{"compound": "Pt", "space_group": "Fm3̄m, No. 225", "system": "under uniaxial tension along [110], all other stress components relaxed", "method": "r²SCAN", "remark": "a lower, probably false magnetic state was set aside", "lowest normal-mode frequency of a small supercell at tensile strain ε = 2.5% (centre-of-mass translations omitted, negative for an unstable mode) [THz]": 1.98}
{"compound": "TaN", "space_group": "P-6m2", "system": "WC-type structure, under a constant hydrostatic tension of 2 GPa, in shear on (0001) along [1-100], other stresses relaxed, stress and strain counted from the hydrostatic state", "method": "r²SCAN", "frequency of the softest non-translational phonon mode in a small supercell under 14% shear strain (negative values denote imaginary modes) [THz]": 3.19}